Simulation summary

Within DFT-HSE06, a S_O center in cubic In2O3 (charge +1, spin 1/2, about C1 symmetry, nucleus: In with 5 O at 2.09 to 2.22 Å and 1 S at 2.81 Å, 2.81 Å from the atom with the most spin) (remark: this charge is never the stable one) is found to have a quadrupole coupling eQVzz/h of ¹¹⁵In of -129 MHz, a field-gradient asymmetry η of 0.89, a net spin on the atom (in its Voronoi cell) of 0.018 electrons, a net s spin on the atom (in its PAW sphere) of -0.002 electrons, a net p spin on the atom (in its PAW sphere) of 0.002 electrons and a net d spin on the atom (in its PAW sphere) of 0.006 electrons.

Hf on In's site next to a vacancy of In in InGaZnO4 (P2/m) (Ga and Zn ordered in rows, charge -1, spin 1/2, on the In site with 6 O at a mean 2.19 Å and the In site with 6 O at a mean 2.19 Å, about C1 symmetry, nucleus: In with 6 O at 2.14 to 2.22 Å, 5.07 Å from the atom with the most spin) was studied in DFT-HSE06 (remark: the sign means little, as η is near 1), where its quadrupole coupling eQVzz/h of ¹¹⁵In equals 157 MHz and its field-gradient asymmetry η equals 0.94.